DFT results

r²SCAN run on InGa2Sn3 (I-4m2) finished: energy of formation = 0.15 eV per atom
GGA-PBE run on ZnHgCdS3 (Cm, #8) finished: energy of formation = -0.51 eV per atom